Calculated properties

amorphous InGaZnO4 of low density (4.75 g/cm³), O atom (neighbours Ga at 1.88 Å (which has 4 O), In at 2.12 Å (5 O), In at 2.20 Å (5 O), In at 2.51 Å (5 O); 2.2 Å from the defect) at an O vacancy holding one H (charge +1; as H on metal; the missing O was bonded to 2 In and 1 Ga; nearest metals Ga at 1.8 Å, In at 2.3 Å, In at 2.4 Å, Ga at 3.3 Å and Zn at 3.4 Å); r2SCAN ΔSCF (remark: not checked against measurements; a learned potential made the glass; without the cell's charged background, about 0.2 eV higher per unit of positive charge); O 1s core-level binding energy shift relative to the O average in the defect-free film: 0.64 eV